Calculations on the intermediate in the aqueous cleavage of the Ge-Si bond of GeH2(SiH3)-SiH3 (a cluster model of SiGe) by water (helped by ethylenediamine) (3 further explicit waters, etchant at 1 mol/L, direct path with no adduct; at this point: with the bond broken and a new group on the center) with ωB97M-V/SMD//B3LYP-D4 yield an IAO-derived charge of the germanium center of 0.63 e, a partial charge on the leaving silicon from intrinsic atomic orbital analysis of -0.28 e and a Ge-O Wiberg bond order (new bond) of 0.72.

Calculations on the third intermediate in the aqueous oxidation of the Ge-Si bond of Ge(OH)2F-SiH3 (a cluster model of SiGe) by H2O2 (3 further explicit waters, etchant at 1 mol/L, multistep oxidation; at this point: with the bond broken and nothing in its place) with ωB97M-V/SMD//B3LYP-D4 yield an IAO-derived charge of the germanium center of 0.94 e and a partial charge on the leaving silicon from intrinsic atomic orbital analysis of 1.04 e.

Calculations on the second intermediate in the aqueous cleavage of the Ge-Si bond of Ge(OSiH3)2(SiH3)-SiH3 (a cluster model of SiGe under its native oxide) by HF2⁻ (3 further explicit waters, etchant at 1 mol/L, associative path; at this point: with the bond broken and a new group on the center) with ωB97M-V/SMD//B3LYP-D4 yield an IAO-derived charge of the germanium center of 1.34 e, a partial charge on the leaving silicon from intrinsic atomic orbital analysis of -0.26 e and a Ge-F Wiberg bond order (new bond) of 0.57.

With ωB97M-V/SMD//B3LYP-D4, we obtain for the third intermediate in the aqueous cleavage of the Ge-Sn bond of GeF3-SnH3 (a cluster model of GeSn) by F⁻ (3 further explicit waters, etchant at 1 mol/L, associative path; at this point: with the bond broken and a new group on the center) an IAO-derived charge of the germanium center of 1.95 e, a partial charge on the leaving tin from intrinsic atomic orbital analysis of -0.13 e and a Ge-O Wiberg bond order (new bond) of 0.61.